Calculated properties

S$_{5}$SeTaV$_{2}$ in No. 156; rVV10; lowest ω$_{opt}$(Γ) (< 0 if imaginary): 20.30 cm⁻¹
AcAgOSe in No. 129, +1.5% equibiaxial strain in (110), other strain components zero; r2SCAN; lowest ω$_{opt}$(Γ) (< 0 if imaginary): 35.27 cm⁻¹; direction-averaged optical dielectric constant: 6.292; direction-averaged n(0): 2.508
GeRuV in No. 187, with the lattice vectors of NbRuGe; PET-MAD-S 1.6 (machine-learned potential); lowest ω$_{opt}$(Γ) (< 0 if imaginary): -83.52 cm⁻¹
Ga4NP2As in Cm, +1.2% biaxial strain in the (001) plane; SevenNet-0 (machine-learned potential); lowest ω$_{opt}$(Γ) (< 0 if imaginary): 68.32 cm⁻¹
TiWNbC3 in P3m1; HSE06; lowest ω$_{opt}$(Γ) (< 0 if imaginary): 101.7 cm⁻¹
BiCd$_{2}$Li$_{2}$P in No. 160; SevenNet-l3i5 (machine-learned potential); lowest ω$_{opt}$(Γ) (< 0 if imaginary): 34.85 cm⁻¹
Ta2WTi2 in I4mm; PET-OMat-S (machine-learned potential); lowest ω$_{opt}$(Γ) (< 0 if imaginary): 67.61 cm⁻¹
M'-yttrium tantalate, shear strain of +3% between the [010] and [100] directions; PBEsol; lowest ω$_{opt}$(Γ) (< 0 if imaginary): 118.1 cm⁻¹
Mo$_{2}$Ti in No. 65; HSE06; lowest ω$_{opt}$(Γ) (< 0 if imaginary): 129.1 cm⁻¹
GaO$_{3}$Y in No. 155; r2SCAN+D3(BJ)-ATM; lowest ω$_{opt}$(Γ) (< 0 if imaginary): 130.6 cm⁻¹; direction-averaged optical dielectric constant: 4.063; direction-averaged n(0): 2.016; linear birefringence (e-ray index minus o-ray index): -0.075
Bi$_{3}$CuHf$_{2}$ in No. 115; vdW-DF-cx; lowest ω$_{opt}$(Γ) (< 0 if imaginary): 25.09 cm⁻¹
MgCuO2 in Cmme, +3% uniaxial strain along [010]; PBEsol; lowest ω$_{opt}$(Γ) (< 0 if imaginary): 34.98 cm⁻¹
CaCo$_{2}$Ge$_{2}$ in No. 139; MACE-MPA-0 (machine-learned potential); lowest ω$_{opt}$(Γ) (< 0 if imaginary): 119.9 cm⁻¹
TaRhCo in P63/mmc, +1.5% biaxial strain in the (0001) plane; r2SCAN; lowest ω$_{opt}$(Γ) (< 0 if imaginary): 72.99 cm⁻¹
Zr4CN3 in Amm2; PBEsol; lowest ω$_{opt}$(Γ) (< 0 if imaginary): 111.2 cm⁻¹; dimensionless electron–phonon coupling λ$_{el}$-ph: 0.956; average distance an electron travels between collisions at room temperature: 1.862 nm
Ge$_{3}$S$_{2}$Sn$_{2}$Te$_{3}$ in No. 8; PET-MAD-S 1.6 (machine-learned potential); lowest ω$_{opt}$(Γ) (< 0 if imaginary): 37.60 cm⁻¹